Relaxed structures from a DFT study of the etch step *IrO2 + *O → IrO3(g) (the Ir is an adatom, and takes O from the terrace) on Ir(111) with 8.8 O per nm² on its terrace

They can include metastable forms and reference structures, such as a clean host or a free molecule. Learned potentials proposed many of the starting structures, and made any amorphous part.

A slab (Ir65O11), relaxed in r2SCAN+rVV10 with the first 32 atoms held:
76
Lattice="10.8437 0 0 -5.4218 9.3909 0 0 0 22.5" pbc="T T F"
Ir 0 1.565 6
Ir 2.711 1.565 6
Ir 5.422 1.565 6
Ir 8.133 1.565 6
Ir -1.355 3.913 6
Ir 1.355 3.913 6
Ir 4.066 3.913 6
Ir 6.777 3.913 6
Ir -2.711 6.261 6
Ir 0 6.261 6
Ir 2.711 6.261 6
Ir 5.422 6.261 6
Ir -4.066 8.608 6
Ir -1.355 8.608 6
Ir 1.355 8.608 6
Ir 4.066 8.608 6
Ir 1.355 0.783 8.213
Ir 4.066 0.783 8.213
Ir 6.777 0.783 8.213
Ir 9.488 0.783 8.213
Ir 0 3.13 8.213
Ir 2.711 3.13 8.213
Ir 5.422 3.13 8.213
Ir 8.133 3.13 8.213
Ir -1.356 5.478 8.213
Ir 1.355 5.478 8.213
Ir 4.066 5.478 8.213
Ir 6.777 5.478 8.213
Ir -2.711 7.826 8.213
Ir 0 7.826 8.213
Ir 2.711 7.826 8.213
Ir 5.422 7.826 8.213
Ir 0.012 0.01 10.424
Ir 2.724 0.008 10.405
Ir 5.408 0.011 10.403
Ir 8.135 0.002 10.449
Ir 1.343 2.343 10.379
Ir 4.068 2.33 10.397
Ir 6.795 2.34 10.381
Ir 9.487 2.333 10.399
Ir -0.002 4.7 10.405
Ir 2.707 4.697 10.421
Ir 5.422 4.699 10.408
Ir 8.129 4.699 10.413
Ir -1.354 7.039 10.35
Ir -4.073 7.062 10.389
Ir 1.368 7.057 10.407
Ir 4.066 7.069 10.392
Ir 1.332 3.99 12.638
Ir 4.078 3.952 12.599
Ir 2.687 6.243 12.631
Ir -2.734 6.255 12.589
Ir 0.003 6.253 12.588
Ir 5.416 6.255 12.573
Ir -4.074 8.547 12.64
Ir 1.368 8.544 12.645
Ir 2.77 1.526 12.682
Ir 5.355 1.535 12.685
Ir 0.008 1.577 12.743
Ir 8.109 1.586 12.74
Ir 6.757 4.008 12.655
Ir -1.36 4.055 12.658
Ir 4.059 8.508 12.678
Ir -1.353 8.608 12.705
O 1.402 0.729 13.919
O 6.722 0.731 13.921
O 9.474 0.697 13.928
O 2.712 3.203 13.87
O 5.409 3.194 13.908
O -0.02 3.254 13.924
O 8.128 3.264 13.912
O -2.73 7.722 13.939
O 0.025 7.719 13.938
O 2.725 6.231 14.687
Ir 4.365 6.991 14.756
O 5.449 7.493 15.946

A slab (Ir65O11), relaxed in r2SCAN+rVV10 with the first 32 atoms held:
76
Lattice="10.8437 0 0 -5.4218 9.3909 0 0 0 22.5" pbc="T T F"
Ir 0 1.565 6
Ir 2.711 1.565 6
Ir 5.422 1.565 6
Ir 8.133 1.565 6
Ir -1.355 3.913 6
Ir 1.355 3.913 6
Ir 4.066 3.913 6
Ir 6.777 3.913 6
Ir -2.711 6.261 6
Ir 0 6.261 6
Ir 2.711 6.261 6
Ir 5.422 6.261 6
Ir -4.066 8.608 6
Ir -1.355 8.608 6
Ir 1.355 8.608 6
Ir 4.066 8.608 6
Ir 1.355 0.783 8.213
Ir 4.066 0.783 8.213
Ir 6.777 0.783 8.213
Ir 9.488 0.783 8.213
Ir 0 3.13 8.213
Ir 2.711 3.13 8.213
Ir 5.422 3.13 8.213
Ir 8.133 3.13 8.213
Ir -1.356 5.478 8.213
Ir 1.355 5.478 8.213
Ir 4.066 5.478 8.213
Ir 6.777 5.478 8.213
Ir -2.711 7.826 8.213
Ir 0 7.826 8.213
Ir 2.711 7.826 8.213
Ir 5.422 7.826 8.213
Ir 8.132 0 10.412
Ir 6.772 2.346 10.399
Ir -1.336 2.358 10.41
Ir 1.354 2.35 10.425
Ir 4.049 2.357 10.404
Ir -2.713 4.71 10.381
Ir -0.015 4.701 10.413
Ir 2.707 4.693 10.371
Ir 5.423 4.697 10.429
Ir -4.058 7.048 10.397
Ir -1.366 7.05 10.406
Ir 1.343 7.029 10.387
Ir 4.059 7.037 10.409
Ir -5.407 9.385 10.383
Ir -2.714 9.379 10.401
Ir -0.01 9.385 10.376
Ir 8.032 1.511 12.629
Ir 2.73 1.641 12.647
Ir 5.437 1.588 12.576
Ir 6.736 3.84 12.639
Ir 1.372 3.916 12.598
Ir 4.089 3.902 12.627
Ir 0.072 6.244 12.648
Ir 2.713 6.241 12.591
Ir 5.345 6.248 12.63
Ir 1.396 8.582 12.574
Ir 3.993 8.554 12.649
Ir 0.006 1.628 12.663
Ir -1.285 3.887 12.67
Ir -2.7 6.25 12.776
Ir -4.081 8.624 12.785
Ir -1.317 8.634 12.788
O 9.433 0.777 13.863
O 4.147 0.935 13.941
O 8.123 3.074 13.892
O -1.254 5.427 13.945
O 6.659 5.392 13.887
O 0.165 7.831 13.945
O 5.296 7.778 13.946
O 1.362 0.909 13.95
O -2.699 7.835 14.008
O 3.983 3.964 14.666
Ir 2.413 4.871 14.713
O 1.397 5.457 15.926

A slab (Ir65O11), relaxed in r2SCAN+rVV10 with the first 32 atoms held:
76
Lattice="10.8437 0 0 -5.4218 9.3909 0 0 0 22.5" pbc="T T F"
Ir 0 1.565 6
Ir 2.711 1.565 6
Ir 5.422 1.565 6
Ir 8.133 1.565 6
Ir -1.355 3.913 6
Ir 1.355 3.913 6
Ir 4.066 3.913 6
Ir 6.777 3.913 6
Ir -2.711 6.261 6
Ir 0 6.261 6
Ir 2.711 6.261 6
Ir 5.422 6.261 6
Ir -4.066 8.608 6
Ir -1.355 8.608 6
Ir 1.355 8.608 6
Ir 4.066 8.608 6
Ir 1.355 0.783 8.213
Ir 4.066 0.783 8.213
Ir 6.777 0.783 8.213
Ir 9.488 0.783 8.213
Ir 0 3.13 8.213
Ir 2.711 3.13 8.213
Ir 5.422 3.13 8.213
Ir 8.133 3.13 8.213
Ir -1.356 5.478 8.213
Ir 1.355 5.478 8.213
Ir 4.066 5.478 8.213
Ir 6.777 5.478 8.213
Ir -2.711 7.826 8.213
Ir 0 7.826 8.213
Ir 2.711 7.826 8.213
Ir 5.422 7.826 8.213
Ir 1.367 2.343 10.378
Ir 4.054 2.344 10.38
Ir -1.353 2.359 10.425
Ir 6.772 2.359 10.423
Ir -2.711 4.708 10.385
Ir 0.001 4.694 10.423
Ir 2.712 4.699 10.368
Ir 5.418 4.693 10.42
Ir -4.054 7.047 10.401
Ir -1.37 7.047 10.401
Ir 1.342 7.033 10.425
Ir 4.078 7.032 10.423
Ir -2.711 9.38 10.405
Ir -0.005 9.375 10.401
Ir 2.711 9.389 10.367
Ir 5.428 9.373 10.4
Ir 8.133 1.493 12.621
Ir 0.024 1.622 12.565
Ir 5.398 1.62 12.566
Ir 1.365 3.921 12.602
Ir 4.063 3.921 12.601
Ir 0.051 6.204 12.642
Ir 5.375 6.21 12.64
Ir 2.713 6.266 12.614
Ir 1.436 8.653 12.636
Ir 3.99 8.654 12.637
Ir 2.71 1.635 12.661
Ir -1.278 3.878 12.666
Ir 6.708 3.877 12.663
Ir -2.709 6.237 12.807
Ir -4.096 8.639 12.769
Ir -1.326 8.635 12.769
O 1.282 0.92 13.95
O 4.139 0.917 13.949
O 8.135 3.066 13.863
O 0.142 7.796 13.887
O 5.282 7.796 13.891
O -1.248 5.399 13.971
O 6.67 5.398 13.966
O -2.712 7.86 13.994
O 8.136 0.023 14.051
O 2.714 6.167 14.645
Ir 2.714 4.351 14.711
O 2.714 3.197 15.943

A slab (Ir65O11, net moment 0.8 μB), relaxed in r2SCAN+rVV10 with the first 32 atoms held:
76
Lattice="10.8437 0 0 -5.4218 9.3909 0 0 0 22.5" pbc="T T F"
Ir 0 1.565 6
Ir 2.711 1.565 6
Ir 5.422 1.565 6
Ir 8.133 1.565 6
Ir -1.355 3.913 6
Ir 1.355 3.913 6
Ir 4.066 3.913 6
Ir 6.777 3.913 6
Ir -2.711 6.261 6
Ir 0 6.261 6
Ir 2.711 6.261 6
Ir 5.422 6.261 6
Ir -4.066 8.608 6
Ir -1.355 8.608 6
Ir 1.355 8.608 6
Ir 4.066 8.608 6
Ir 1.355 0.783 8.213
Ir 4.066 0.783 8.213
Ir 6.777 0.783 8.213
Ir 9.488 0.783 8.213
Ir 0 3.13 8.213
Ir 2.711 3.13 8.213
Ir 5.422 3.13 8.213
Ir 8.133 3.13 8.213
Ir -1.356 5.478 8.213
Ir 1.355 5.478 8.213
Ir 4.066 5.478 8.213
Ir 6.777 5.478 8.213
Ir -2.711 7.826 8.213
Ir 0 7.826 8.213
Ir 2.711 7.826 8.213
Ir 5.422 7.826 8.213
Ir 8.133 0 10.412
Ir 1.355 2.349 10.421
Ir 6.772 2.346 10.399
Ir -1.335 2.358 10.41
Ir 4.049 2.357 10.404
Ir -2.713 4.71 10.381
Ir -0.014 4.7 10.416
Ir 2.708 4.692 10.371
Ir 5.423 4.696 10.429
Ir -4.058 7.048 10.397
Ir -1.366 7.049 10.405
Ir 1.344 7.029 10.389
Ir 4.06 7.038 10.406
Ir -5.407 9.385 10.383
Ir -2.713 9.379 10.401
Ir -0.01 9.385 10.377
Ir 8.031 1.513 12.629
Ir 2.727 1.64 12.648
Ir 5.437 1.588 12.577
Ir 6.735 3.84 12.639
Ir 1.372 3.918 12.594
Ir 4.088 3.902 12.625
Ir 2.71 6.241 12.586
Ir 5.344 6.247 12.63
Ir 1.396 8.585 12.575
Ir 3.993 8.551 12.648
Ir 0.011 1.629 12.661
Ir -1.286 3.886 12.671
Ir 0.071 6.244 12.651
Ir -2.701 6.251 12.776
Ir -4.082 8.625 12.788
Ir -1.318 8.633 12.788
O 9.434 0.777 13.857
O 4.146 0.934 13.939
O 8.122 3.074 13.893
O -1.256 5.426 13.945
O 6.658 5.391 13.886
O 0.165 7.832 13.946
O 5.294 7.775 13.946
O 1.361 0.911 13.953
O -2.7 7.835 14.01
O 3.994 3.955 14.673
Ir 2.42 4.866 14.707
O 1.425 5.449 15.945

A slab (Ir64O8), relaxed in r2SCAN+rVV10 with the first 32 atoms held:
72
Lattice="10.8437 0 0 -5.4218 9.3909 0 0 0 22.5" pbc="T T F"
Ir 0 1.565 6
Ir 2.711 1.565 6
Ir 5.422 1.565 6
Ir 8.133 1.565 6
Ir -1.355 3.913 6
Ir 1.355 3.913 6
Ir 4.066 3.913 6
Ir 6.777 3.913 6
Ir -2.711 6.261 6
Ir 0 6.261 6
Ir 2.711 6.261 6
Ir 5.422 6.261 6
Ir -4.066 8.608 6
Ir -1.355 8.608 6
Ir 1.355 8.608 6
Ir 4.066 8.608 6
Ir 1.355 0.783 8.213
Ir 4.066 0.783 8.213
Ir 6.777 0.783 8.213
Ir 9.488 0.783 8.213
Ir 0 3.13 8.213
Ir 2.711 3.13 8.213
Ir 5.422 3.13 8.213
Ir 8.133 3.13 8.213
Ir -1.356 5.478 8.213
Ir 1.355 5.478 8.213
Ir 4.066 5.478 8.213
Ir 6.777 5.478 8.213
Ir -2.711 7.826 8.213
Ir 0 7.826 8.213
Ir 2.711 7.826 8.213
Ir 5.422 7.826 8.213
Ir 8.12 0.006 10.403
Ir 1.355 2.333 10.408
Ir 4.052 2.343 10.386
Ir 6.778 2.35 10.409
Ir -1.338 2.357 10.412
Ir -2.71 4.713 10.386
Ir -0.016 4.702 10.41
Ir 2.71 4.692 10.362
Ir 5.435 4.687 10.385
Ir 1.34 7.035 10.385
Ir 4.078 7.05 10.384
Ir -4.055 7.055 10.41
Ir -1.368 7.052 10.41
Ir -5.402 9.38 10.39
Ir -2.698 9.383 10.391
Ir -0.006 9.387 10.385
Ir 4.03 3.937 12.549
Ir 2.758 6.238 12.542
Ir 8.029 1.498 12.635
Ir 5.428 1.615 12.59
Ir 1.396 3.942 12.554
Ir 5.329 6.279 12.606
Ir 4.056 8.512 12.6
Ir 1.395 8.579 12.576
Ir 0.012 1.615 12.652
Ir 2.727 1.665 12.689
Ir -1.277 3.894 12.664
Ir 6.685 3.881 12.657
Ir 0.117 6.228 12.68
Ir -4.113 8.602 12.689
Ir -2.718 6.27 12.761
Ir -1.329 8.632 12.792
O 9.444 0.701 13.847
O 1.341 0.837 13.923
O 4.15 0.931 13.948
O 8.127 3.091 13.869
O -1.264 5.437 13.936
O 6.617 5.457 13.904
O 0.181 7.813 13.954
O -2.779 7.856 13.988

A slab (Ir65O11, net moment 0.5 μB), relaxed in r2SCAN+rVV10 with the first 32 atoms held:
76
Lattice="10.8437 0 0 -5.4218 9.3909 0 0 0 22.5" pbc="T T F"
Ir 0 1.565 6
Ir 2.711 1.565 6
Ir 5.422 1.565 6
Ir 8.133 1.565 6
Ir -1.355 3.913 6
Ir 1.355 3.913 6
Ir 4.066 3.913 6
Ir 6.777 3.913 6
Ir -2.711 6.261 6
Ir 0 6.261 6
Ir 2.711 6.261 6
Ir 5.422 6.261 6
Ir -4.066 8.608 6
Ir -1.355 8.608 6
Ir 1.355 8.608 6
Ir 4.066 8.608 6
Ir 1.355 0.783 8.213
Ir 4.066 0.783 8.213
Ir 6.777 0.783 8.213
Ir 9.488 0.783 8.213
Ir 0 3.13 8.213
Ir 2.711 3.13 8.213
Ir 5.422 3.13 8.213
Ir 8.133 3.13 8.213
Ir -1.356 5.478 8.213
Ir 1.355 5.478 8.213
Ir 4.066 5.478 8.213
Ir 6.777 5.478 8.213
Ir -2.711 7.826 8.213
Ir 0 7.826 8.213
Ir 2.711 7.826 8.213
Ir 5.422 7.826 8.213
Ir -0.003 0.002 10.351
Ir 5.423 0.004 10.356
Ir -1.354 2.344 10.406
Ir 4.07 2.346 10.435
Ir 1.374 2.359 10.409
Ir 6.758 2.355 10.405
Ir -0.008 4.698 10.428
Ir 2.716 4.679 10.402
Ir 5.434 4.696 10.432
Ir 8.132 4.694 10.352
Ir 1.357 7.041 10.411
Ir 4.068 7.024 10.399
Ir -4.052 7.056 10.401
Ir -1.372 7.055 10.403
Ir -2.711 9.377 10.408
Ir 2.708 9.389 10.424
Ir 0.004 1.574 12.59
Ir 2.698 1.63 12.648
Ir 1.324 3.919 12.606
Ir 4.111 3.918 12.617
Ir 2.72 6.233 12.615
Ir 0.06 6.277 12.609
Ir 5.373 6.276 12.622
Ir 4.05 8.59 12.59
Ir 8.253 1.513 12.653
Ir 5.413 1.597 12.676
Ir -1.324 3.84 12.654
Ir 6.77 3.876 12.68
Ir -2.727 6.32 12.693
Ir 1.417 8.549 12.67
Ir -4.054 8.607 12.708
Ir -1.403 8.593 12.716
O -1.297 5.444 13.85
O 4.04 0.834 13.934
O 6.838 0.772 13.872
O 1.295 0.865 13.926
O 8.164 3.072 13.931
O 6.724 5.476 13.903
O 0.047 7.8 13.934
O 5.325 7.848 13.936
O 1.273 4.106 14.604
O 4.145 4.121 14.617
Ir 2.703 5.186 14.99
O 2.687 6.432 16.143

A slab (Ir65O11), relaxed in r2SCAN+rVV10 with the first 32 atoms held:
76
Lattice="10.8437 0 0 -5.4218 9.3909 0 0 0 22.5" pbc="T T F"
Ir 0 1.565 6
Ir 2.711 1.565 6
Ir 5.422 1.565 6
Ir 8.133 1.565 6
Ir -1.355 3.913 6
Ir 1.355 3.913 6
Ir 4.066 3.913 6
Ir 6.777 3.913 6
Ir -2.711 6.261 6
Ir 0 6.261 6
Ir 2.711 6.261 6
Ir 5.422 6.261 6
Ir -4.066 8.608 6
Ir -1.355 8.608 6
Ir 1.355 8.608 6
Ir 4.066 8.608 6
Ir 1.355 0.783 8.213
Ir 4.066 0.783 8.213
Ir 6.777 0.783 8.213
Ir 9.488 0.783 8.213
Ir 0 3.13 8.213
Ir 2.711 3.13 8.213
Ir 5.422 3.13 8.213
Ir 8.133 3.13 8.213
Ir -1.356 5.478 8.213
Ir 1.355 5.478 8.213
Ir 4.066 5.478 8.213
Ir 6.777 5.478 8.213
Ir -2.711 7.826 8.213
Ir 0 7.826 8.213
Ir 2.711 7.826 8.213
Ir 5.422 7.826 8.213
Ir -1.349 2.357 10.416
Ir 1.367 2.357 10.395
Ir 4.055 2.357 10.396
Ir 6.769 2.355 10.412
Ir -0.007 4.698 10.434
Ir 2.711 4.699 10.435
Ir 5.429 4.698 10.433
Ir 8.132 4.694 10.354
Ir 1.347 7.03 10.418
Ir 4.07 7.028 10.417
Ir -4.047 7.053 10.405
Ir -1.374 7.052 10.404
Ir -2.711 9.373 10.406
Ir 0.008 9.384 10.368
Ir 2.711 9.387 10.374
Ir 5.415 9.384 10.367
Ir 8.134 1.492 12.639
Ir 0.018 1.574 12.57
Ir 2.711 1.628 12.644
Ir 5.405 1.575 12.573
Ir 1.31 3.895 12.627
Ir 4.116 3.898 12.625
Ir 0.039 6.248 12.628
Ir 2.71 6.267 12.619
Ir 5.381 6.26 12.627
Ir 1.41 8.644 12.648
Ir 6.758 3.849 12.671
Ir -1.333 3.851 12.674
Ir -2.711 6.312 12.708
Ir -4.029 8.612 12.699
Ir -1.393 8.61 12.698
Ir 4.013 8.641 12.651
O 1.313 0.863 13.925
O 4.108 0.861 13.924
O 8.133 3.044 13.921
O -1.303 5.447 13.906
O 6.721 5.446 13.899
O 0.06 7.834 13.894
O 5.362 7.837 13.901
O 8.136 0.019 14.041
O 1.178 3.826 14.705
O 4.255 3.83 14.705
O 2.708 6.525 14.705
Ir 2.716 4.741 14.895

A slab (Ir65O11, net moment 0.6 μB), relaxed in r2SCAN+rVV10 with the first 32 atoms held:
76
Lattice="10.8437 0 0 -5.4218 9.3909 0 0 0 22.5" pbc="T T F"
Ir 0 1.565 6
Ir 2.711 1.565 6
Ir 5.422 1.565 6
Ir 8.133 1.565 6
Ir -1.355 3.913 6
Ir 1.355 3.913 6
Ir 4.066 3.913 6
Ir 6.777 3.913 6
Ir -2.711 6.261 6
Ir 0 6.261 6
Ir 2.711 6.261 6
Ir 5.422 6.261 6
Ir -4.066 8.608 6
Ir -1.355 8.608 6
Ir 1.355 8.608 6
Ir 4.066 8.608 6
Ir 1.355 0.783 8.213
Ir 4.066 0.783 8.213
Ir 6.777 0.783 8.213
Ir 9.488 0.783 8.213
Ir 0 3.13 8.213
Ir 2.711 3.13 8.213
Ir 5.422 3.13 8.213
Ir 8.133 3.13 8.213
Ir -1.356 5.478 8.213
Ir 1.355 5.478 8.213
Ir 4.066 5.478 8.213
Ir 6.777 5.478 8.213
Ir -2.711 7.826 8.213
Ir 0 7.826 8.213
Ir 2.711 7.826 8.213
Ir 5.422 7.826 8.213
Ir -1.35 2.352 10.417
Ir 1.364 2.36 10.402
Ir 4.057 2.359 10.404
Ir 6.768 2.351 10.415
Ir -0.016 4.7 10.441
Ir 2.711 4.686 10.399
Ir 5.435 4.699 10.438
Ir 8.132 4.692 10.356
Ir 1.346 7.033 10.407
Ir 4.073 7.032 10.407
Ir -4.049 7.055 10.401
Ir -1.373 7.055 10.401
Ir -2.711 9.378 10.41
Ir 0.007 9.388 10.372
Ir 2.71 9.385 10.386
Ir 5.417 9.388 10.371
Ir 8.132 1.484 12.648
Ir 0.024 1.579 12.574
Ir 5.398 1.581 12.577
Ir 1.305 3.923 12.616
Ir 4.116 3.926 12.615
Ir 2.712 6.206 12.6
Ir 0.052 6.294 12.617
Ir 5.374 6.295 12.617
Ir 2.709 1.651 12.661
Ir -1.343 3.829 12.673
Ir 6.764 3.836 12.671
Ir -2.713 6.318 12.692
Ir -4.03 8.619 12.71
Ir -1.393 8.617 12.711
Ir 1.413 8.606 12.666
Ir 4.008 8.607 12.665
O 1.313 0.873 13.934
O 4.106 0.871 13.932
O 8.129 3.035 13.938
O -1.297 5.447 13.866
O 6.716 5.449 13.871
O 0.05 7.842 13.93
O 5.37 7.843 13.929
O 8.134 0.009 14.042
O 1.263 4.114 14.616
O 4.15 4.127 14.615
Ir 2.702 5.181 14.99
O 2.69 6.46 16.11
